{"compound": "Al₃B₄P₅As₂", "space_group": "Imm2, #44", "system": "ε_biax = +1.5% in the (010) plane, all other strains zero", "method": "HSE06", "calculated band gap [eV]": 0.8}
{"compound": "Zr₃Pd", "space_group": "Pm3̄n, #223", "method": "HSE06", "calculated band gap [eV]": 0.0}
{"compound": "chalcopyrite copper gallium ditelluride", "method": "CAM-B3LYP", "calculated band gap [eV]": 3.6, "observed": "band gap 1.24 eV (chalcopyrite)"}
{"compound": "CO2", "space_group": "Pbcn", "method": "HSE06+D3", "calculated band gap [eV]": 8.3}
{"compound": "Cd₄Sn₂SeTe₅", "space_group": "P3m1, #156", "system": "with the lattice vectors of Pb₄Sn₂SeTe₅", "method": "r²SCAN", "calculated band gap [eV]": 0.0}
{"compound": "Ru3Co4Ga", "space_group": "P4/mmm", "system": "on the lattice of Fe3Co4Ga", "method": "r²SCAN", "calculated band gap [eV]": 0.0}
{"compound": "MgZnSi₂P₄O₁₆", "space_group": "C2/m, #12", "method": "HSE06", "calculated band gap [eV]": 6.4}
{"compound": "rock-salt lanthanum mononitride", "method": "revPBE0", "calculated band gap [eV]": 1.5}
{"compound": "C₁₀H₂₂Cl₄Se₂Sn", "space_group": "C2/c, #15", "method": "r²SCANh", "calculated band gap [eV]": 4.0}
{"compound": "CsAgPtF6", "space_group": "P312", "system": "on the lattice of RbAgPtF6", "method": "HSE06", "calculated band gap [eV]": 4.1}
{"compound": "BaIrGa₂", "space_group": "Cmcm, #63", "method": "r²SCAN", "calculated band gap [eV]": 0.0}
{"compound": "C₈H₄As₂", "space_group": "P2₁/c, #14", "method": "HSE06+D3", "calculated band gap [eV]": 1.5}
{"compound": "C22H12N2O2S", "space_group": "P-1", "system": "at 2 GPa", "method": "HSE06+D3(BJ)", "calculated band gap [eV]": 1.3}
{"compound": "CuAl2S3I", "space_group": "Cm", "system": "+4.5% uniaxial strain along [100]", "method": "r²SCAN", "calculated band gap [eV]": 1.9}
{"compound": "Mg2Ni10As3P", "space_group": "C2", "system": "-1.5% biaxial strain in the (010) plane", "method": "SCAN+rVV10", "calculated band gap [eV]": 0.0}
{"compound": "rutile tungsten(IV) oxide", "space_group": "P4₂/mnm, #136", "system": "(100) in-plane biaxial strain of -1%", "method": "r²SCAN", "calculated band gap [eV]": 0.0}
{"compound": "Ta₃MoC₄", "space_group": "I4/mmm, #139", "method": "rVV10", "calculated band gap [eV]": 0.0}
{"compound": "V₂MoSe₆", "space_group": "P1, #1", "system": "P1 ordering", "method": "HSE06+D3(BJ)", "calculated band gap [eV]": 0.0}
{"compound": "Ti₃Au₅", "space_group": "P4/mmm, #123", "system": "sheared by +2.25% between the [001] and [100] axes", "method": "mBEEF", "calculated band gap [eV]": 0.0}
{"compound": "La2ZnPtO6", "space_group": "R-3", "method": "DD-RSH-CAM", "calculated band gap [eV]": 4.4}
{"compound": "Sn₃Pb₃STe₅", "space_group": "Cm, #8", "system": "ε_biax = -2.4% in the (001) plane, all other strains zero", "method": "HSE06", "calculated band gap [eV]": 0.5}
{"compound": "V₂FeCo", "space_group": "P4/mmm, #123", "method": "PBEsol", "calculated band gap [eV]": 0.0}
{"compound": "NpAs2", "space_group": "Cmce", "method": "r²SCAN", "calculated band gap [eV]": 0.0}
{"compound": "Hf2Cu2PbSiAs2", "space_group": "P-4m2", "system": "on the lattice of Hf2Cu2GeSiAs2", "method": "mBEEF", "calculated band gap [eV]": 0.0}